{"formula": "Ti3Zr4GeO16", "sg": "P1, #1", "xc": "r2SCAN", "magnetization M [Bohr magnetons per atom]": 0.00}
{"formula": "Lu2RuHg", "sg": "P4/mmm", "xc": "r2SCAN", "magnetization M [Bohr magnetons per atom]": 0.00}
{"formula": "BaPt2O4", "sg": "P-1", "xc": "r2SCAN", "magnetization M [Bohr magnetons per atom]": 0.00}
{"formula": "KSCN (potassium sulfocyanide)", "sg": "Ima2, #46", "xc": "PBEsol", "magnetization M [Bohr magnetons per atom]": 0.00}
{"formula": "MgCaGe2O6", "sg": "C2/c, #15", "xc": "r2SCAN", "magnetization M [Bohr magnetons per atom]": 0.00}
{"formula": "ScAlCO", "sg": "R-3m", "xc": "PBEsol", "magnetization M [Bohr magnetons per atom]": 0.00}
{"formula": "Sn2NaRbF6", "sg": "R-3, #148", "xc": "r²SCAN+rVV10", "magnetization M [Bohr magnetons per atom]": 0.00}
{"formula": "NbNiTe2", "sg": "Pmna, #53", "xc": "r²SCAN+rVV10", "magnetization M [Bohr magnetons per atom]": 0.00}
{"formula": "RbPdTlH2", "sg": "P-6m2", "xc": "r²SCAN+rVV10", "magnetization M [Bohr magnetons per atom]": 0.00}
{"formula": "BaNa2K2Sb2", "sg": "R3m, #160", "xc": "r²SCAN+rVV10", "magnetization M [Bohr magnetons per atom]": 0.00}
{"formula": "CaSrSe2S2", "sg": "F222, #22", "xc": "HSE06+D3", "magnetization M [Bohr magnetons per atom]": 0.00}
{"formula": "NbZrS4", "sg": "P2/m, #10", "xc": "r2SCAN", "magnetization M [Bohr magnetons per atom]": 0.00}
{"formula": "KH", "sg": "Fm-3m", "xc": "HSE06+D3", "magnetization M [Bohr magnetons per atom]": 0.00}
{"formula": "CsCl2F", "sg": "P4/mmm", "xc": "r²SCAN+rVV10", "magnetization M [Bohr magnetons per atom]": 0.00}
{"formula": "TlAl3B4O12", "sg": "R32, #155", "xc": "r2SCAN", "magnetization M [Bohr magnetons per atom]": 0.00}
{"formula": "Ga2O3 (gallium sesquioxide)", "sg": "C2, #5", "xc": "r2SCAN", "magnetization M [Bohr magnetons per atom]": 0.00}
{"formula": "CrAcS3", "sg": "Imma, #74", "xc": "r²SCAN+rVV10", "magnetization M [Bohr magnetons per atom]": 0.00}
{"formula": "RuLa2I2", "sg": "P-3m1, #164", "xc": "r²SCAN+rVV10", "magnetization M [Bohr magnetons per atom]": 0.00}
{"formula": "La3AlB", "sg": "Pm-3m", "xc": "r2SCAN", "magnetization M [Bohr magnetons per atom]": 0.00}
{"formula": "Ni5YH", "sg": "P3m1, #156", "xc": "r2SCAN", "magnetization M [Bohr magnetons per atom]": 0.19}
{"formula": "PtPdAs4", "sg": "P2_1/c, #14", "xc": "r²SCAN+rVV10", "magnetization M [Bohr magnetons per atom]": 0.00}
{"formula": "InCa2S2I3", "sg": "C2/m, #12", "xc": "r²SCAN+rVV10", "magnetization M [Bohr magnetons per atom]": 0.00}
{"formula": "LiBi", "sg": "P-6m2", "xc": "r2SCAN", "magnetization M [Bohr magnetons per atom]": 0.00}
{"formula": "NaRbTe", "sg": "P-62m, #189", "xc": "r²SCAN+rVV10", "magnetization M [Bohr magnetons per atom]": 0.00}